Calculated properties

Q: What does r²SCAN+U give for orthorhombic CaFe₄O₆ (001) (Cmcm) (terminated by O over Fe, from the bulk band edges)?
A: The electron affinity is 4.29 eV.

Q: What does r²SCAN give for rhombohedral Ag₃NSeO₃ (10-11) (R3c) (terminated by a half-occupied layer of O over AgNO, from the bulk band edges)?
A: The electron affinity is 5.26 eV.

Q: What does HSE give for monoclinic IrSiTe (100) (P2₁/c) (terminated by Te over Ir, from the bulk band edges)?
A: The electron affinity is 3.95 eV.

Task: estimate the HSE result for tetragonal HgBeS₂ (101) (I-42d) (terminated by a half-occupied layer of S over Hg, from the bulk band edges).
Answer: electron affinity 4.43 eV